Simulation summary

trigonal Mg5SrP4 [P-3m1, #164] | PBEsol | hole mass (harmonic mean over directions) 0.304 m_e | shear modulus (Hill average) 34.29 GPa | Young's modulus (Hill average) 86.50 GPa | elastic constant C11 111.0 GPa | elastic constant C12 48.76 GPa
monoclinic In4As3PS8Se8 [C2, #5] | r2SCAN | hole mass (harmonic mean over directions) 0.822 m_e | energy of mixing from InPS2Se2 and InAsS2Se2 in the C2 structure 0.386 meV/atom
monoclinic In3AlCu2Au2Te8 [C2, #5] | r2SCAN | hole mass (harmonic mean over directions) 0.092 m_e | energy of mixing from AuCuIn2Te4 and AuCuAl2Te4 in the I-4 structure 5.571 meV/atom
Pb3CdSnS5 [R3m] | PBEsol (remark: doubtful: the gap is so narrow that the bands may be inverted) | hole mass (harmonic mean over directions) 0.207 m_e
triclinic Mg4As7P [P1, #1] | PBEsol | hole mass (harmonic mean over directions) 0.821 m_e | shear modulus (Hill average) 16.81 GPa | Young's modulus (Hill average) 45.00 GPa | highest zone-centre vibration of the computed cell 366.7 cm⁻¹ | energy of mixing from MgP2 and MgAs2 in the Pna21 structure 7.256 meV/atom | Poisson's ratio (Hill average) 0.339
monoclinic Ga3Al2P2As3 [Cm, #8] | mBEEF | hole mass (harmonic mean over directions) 0.341 m_e
rhombohedral BiTa3Li12O16 [R3m, #160] | r2SCAN (remark: doubtful) | hole mass (harmonic mean over directions) 2.694 m_e
tetragonal lithium aluminum disulfide (LiAlS2) [I-42d, #122] | BEEF-vdW | hole mass (harmonic mean over directions) 0.796 m_e
In2Si2Te5S, sheet | PBEsol | hole mass (harmonic mean over directions) 0.206 m_e
monoclinic BiSbSSe2 [P2/m, #10] | MS1 (remark: doubtful: the gap is so narrow that the bands may be inverted) | hole mass (harmonic mean over directions) 0.218 m_e
Ca6HfO8 [Fm-3m] | r2SCAN | hole mass (harmonic mean over directions) 1.347 m_e | shear modulus (Hill average) 74.72 GPa | Young's modulus (Hill average) 182.8 GPa | elastic constant C11 209.5 GPa | elastic constant C12 60.15 GPa | elastic constant C44 74.73 GPa
monoclinic Zn5MgCd2Te8 [Cm, #8] | PBEsol | hole mass (harmonic mean over directions) 0.217 m_e | energy of mixing from CdZn3Te4 and CdMg3Te4 in the Pmm2 structure 4.593 meV/atom
Cd3Al2GaAs3Se3 [Cm] | PBEsol+D3 | hole mass (harmonic mean over directions) 0.147 m_e
monoclinic Sn2SSe3 [Cm, #8] | HLE16 | hole mass (harmonic mean over directions) 0.734 m_e
triclinic Cd4AtCl7 [P1, #1] | r2SCAN (remark: doubtful) | hole mass (harmonic mean over directions) 1.910 m_e
YBi5Sc2O12 [P1] | r2SCAN | hole mass (harmonic mean over directions) 1.467 m_e | median energy of the optical transitions 6.486 eV | energy of mixing from Y3ScO6 and Bi3ScO6 in the R-3 structure 9.298 meV/atom